Simulation summary

* olivine-type Ca₂SiS₄: r²SCAN net magnetic moment 0.00 μB per atom
* Ni2TiSi in P63/mmc: r²SCAN net magnetic moment 0.00 μB per atom
* Bi2MgSnO6 in R3: HSEsol net magnetic moment 0.00 μB per atom
* RbSbS3 in P21: r2SCAN+rVV10 net magnetic moment 0.00 μB per atom
* Cu2Al2Te3Se in C2: r2SCAN+rVV10 net magnetic moment 0.00 μB per atom
* CdSiAsP in I2₁2₁2₁: r2SCAN+rVV10 net magnetic moment 0.00 μB per atom
* Fe₅Al₄Si in R3̄m: revTPSS net magnetic moment 0.23 μB per atom
* CaCe₂ThN₄ in I4/mmm: r²SCAN (remark: the magnetic order is undecided) net magnetic moment 0.21 μB per atom
* HoSeF in Pnma: rev-vdW-DF2 (remark: 4f moments left out) net magnetic moment 0.00 μB per atom
* Tl₆TeO₆ in R3̄: r2SCAN+U net magnetic moment 0.00 μB per atom
* chalcopyrite MgSiP₂: HSE06 net magnetic moment 0.00 μB per atom
* La2C2Te in C2/c: HSE06 net magnetic moment 0.00 μB per atom
* Hf₂ZnC in P6₃/mmc: r²SCAN net magnetic moment 0.00 μB per atom
* Hf₅Al₃C in P6₃/mcm: r²SCAN net magnetic moment 0.00 μB per atom
* BaCu2O3 in Cmmm: r2SCAN+U net magnetic moment 0.00 μB per atom
* SrCu3Se3 in R-3: r2SCAN+rVV10 net magnetic moment 0.00 μB per atom
* Mg₄SiS₆ in Cc: r²SCAN net magnetic moment 0.00 μB per atom
* Zn₂CoTa₂O₈ in C2/c: HSE06 (remark: the magnetic order is undecided) net magnetic moment 0.23 μB per atom
* beta-Al2TiO5 in Cmcm: r2SCAN+U net magnetic moment 0.00 μB per atom
* MgTi₃N in Pm3̄m: r²SCAN net magnetic moment 0.00 μB per atom
* Ga2SnTe in I-42d: HSE06+D3 net magnetic moment 0.00 μB per atom
* Al2GeTe in I-42d: HSE06 net magnetic moment 0.00 μB per atom
* TaNiPt₂ in I4/mmm: r²SCAN net magnetic moment 0.00 μB per atom
* BaPt in P6₃/mmc: PBEsol net magnetic moment 0.00 μB per atom
* LiBiSi₂O₆ in C2/c: HSE06 net magnetic moment 0.00 μB per atom
* ScInSn in Cmcm: r2SCAN+rVV10 net magnetic moment 0.00 μB per atom
* Mg₆IrTl₂ in P6̄2m: r²SCAN net magnetic moment 0.00 μB per atom
* MgSeO₃ in R3̄: r²SCAN net magnetic moment 0.00 μB per atom
* CaGeO₃ perovskite in Pnma: HSE06 net magnetic moment 0.00 μB per atom
* Zr₂Pd₂Au in I4/mmm: r²SCAN net magnetic moment 0.00 μB per atom
* YScS₂ in R3̄m: r²SCAN net magnetic moment 0.00 μB per atom
* Th₇Ni₃ in P6₃mc: r²SCAN net magnetic moment 0.00 μB per atom